Simulation summary

Within DFT-r2SCAN, Cl at the Σ11 STGB (boundary plane (113), tilt axis [1-10]) in fcc Cu (on Cu sites, solute coverage 4.72 atoms/nm²) is found to have a shortest Cl-Cu distance of 2.35 Å, a Bader charge of the Cl solute of -0.61 e and an expansion normal to the boundary, relative to the clean one of 0.26 Å.